DFT results

compound	space group	system	functional	remark	work function Φ [eV]	expt.
Nb4WSi3	I4/mcm	(101) surface, 11.2 Å film	DFT (PBEsol)	-	4.11	-
C40 niobium disilicide	P6422	(11-20) facet, film thickness 8.7 Å	DFT-LDA	-	4.23	NbSi2 (P6222): work function = 4.34 eV
Ba2NiP	R3m	(11-20) facet, film thickness 8.2 Å	HSE06 hybrid DFT	-	2.24	-
In4SbTe3	I4/mmm	(100) surface, 15.3 Å film	r2SCAN meta-GGA	-	4.34	-
ZrPd2In	P4/mmm	(110) facet, film thickness 9.6 Å	vdW-DF3-opt2	-	4.29	-
Hf6C5O	C2/m	(010) facet, film thickness 14.6 Å	r2SCAN+D3(BJ)-ATM	-	3.66	-
Ti5TaCo6	-	(010) slab, thickness ≈ 12 Å, indexed as {110} in the underlying cubic cell, Pt substituted for the outermost Co	MS-B86bl	doubtful	4.22	-
ScNiGa2	Cmcm	(010) facet, film thickness 18.9 Å	r2SCAN meta-GGA	-	3.37	-
Hf2Nb2CN2	Imm2	(100) facet, film thickness 8.8 Å	r2SCAN meta-GGA	-	3.12	-
ZrTi2WN2	Amm2	(010) surface, 6.9 Å film	MS0	-	3.65	-
CaAuAl	P4/nmm	(100) facet, film thickness 19.3 Å	r2SCAN meta-GGA	-	3.59	-
La2RhPdGe4	Amm2	(110) surface, 7.7 Å film	optB88-vdW	-	3.75	-